DFT results

wallisite (TlPbCuAs2S5) by the Bethe-Salpeter equation for an X-ray absorption spectrum (on r²SCAN's bands) (remark: at one of S's 5 sites) → BSE absorption cross-section at the first S K-edge peak 0.34 Mb
orthorhombic As2S5 (space group Fdd2), element: S, site: S2 by the Bethe-Salpeter equation for an X-ray absorption spectrum (on r²SCAN's bands) → BSE absorption cross-section at the first S K-edge peak 0.52 Mb
KNaSO4 (space group P3m1) by the Bethe-Salpeter equation for an X-ray absorption spectrum (on r²SCAN's bands) (remark: at one of S's 2 sites) → BSE absorption cross-section at the first S K-edge peak 1.36 Mb
monoclinic Cu2CdSnSeS3 (space group Cm) by the Bethe-Salpeter equation for an X-ray absorption spectrum (on r²SCAN's bands) → BSE absorption cross-section at the first S K-edge peak 0.19 Mb
Sn4Se3S (space group Pm) by the Bethe-Salpeter equation for an X-ray absorption spectrum (on r²SCAN's bands) → BSE absorption cross-section at the first S K-edge peak 0.32 Mb
wurtz-stannite AgCd2GaS4 by the Bethe-Salpeter equation for an X-ray absorption spectrum (on r²SCAN's bands) (remark: at one of S's 3 sites) → BSE absorption cross-section at the first S K-edge peak 0.27 Mb
monoclinic Ag2In2GeS6 (space group Cc) by the Bethe-Salpeter equation for an X-ray absorption spectrum (on r²SCAN's bands) → BSE absorption cross-section at the first S K-edge peak 0.27 Mb
trigonal GeSb4S7 (space group P-3m1) by the Bethe-Salpeter equation for an X-ray absorption spectrum (on r²SCAN's bands) → BSE absorption cross-section at the first S K-edge peak 0.46 Mb